First-principles data

[r2SCAN meta-GGA] Ti5Ge (P63/mmc): formation energy = -0.2 eV per atom
[r2SCAN+rVV10] Mn3RuGaSb5 (P3m1): volume per atom = 22 Å³ per atom
[PBEsol+DMFT at 600 K with a fixed double counting] MgFeTe2 (P-3m1), double counting: fixed, bands: pbesol, kelvin: 600: magnetic-ion PDOS normalized to the total DOS at the poorer DMFT gap edge (0 when the gap is absent or determined by a wide band) = 0.00 %, DMFT lasting moment m averaged over the Fe sites = 3.09 Bohr magnetons
[HSE06 hybrid DFT] NiAl2(P2S6)S2 (C2/m): calculated band gap = 2.3 eV
[r2SCAN meta-GGA] Zr2AgSi (P4/n): volume per atom = 19 Å³ per atom
[r2SCAN+U] Lu2NiO5 (Pbam): calculated minimum direct band gap = 0.92 eV
[r2SCAN+rVV10] Cs10CrAs14O4I2 (P1): net spin moment = 0.0 μB/atom
[r2SCAN+rVV10] Cu7P (Fm-3m), non-spin-polarized: formation energy = 0.0 eV per atom